Li₂CrN₂ (lithium chromium nitride) (P4₂/nmc); DFT-r2SCAN; volumetric mass density: 3.32 g/cm^3; formation energy with respect to competing phases: 199 meV per atom; cohesion energy: 3.85 eV/atom; electronic density of states at the Fermi level N(EF): 0.16 per eV per atom
Bi3Te2S (P-3m1); r2SCAN+rVV10; magnetic moment: 0.00 μB/atom
Pa-Pt-In compound Pa₂Pt₂In (P4/mbm); DFT-r2SCAN; average volume per atom: 22.2 Å³ per atom
Mn₂BiSb (manganese bismuth antimonide) (P6₃/mmc); DFT-r2SCAN; average volume per atom: 23.5 Å³ per atom
RbOCN (rubidium cyanate) (Ama2); DFT-r2SCAN; high-frequency dielectric constant ε∞ (r2SCAN): 2.34
MnF₃ (manganic fluoride) (C2/m); r2SCAN+U; calculated smallest direct gap: 1.93 eV
KCuCo₃O₈ (potassium copper cobalt oxide) (C2/m); r2SCAN+U; average volume per atom: 13.7 Å³ per atom
Ti₂Cd₅Zn₂B₂ (titanium cadmium zinc boride) (P-6m2); DFT-r2SCAN; volumetric mass density: 7.54 g/cm^3; formation energy with respect to competing phases: 60 meV per atom; cohesion energy: 3.05 eV/atom; electronic density of states at the Fermi level N(EF): 0.29 per eV per atom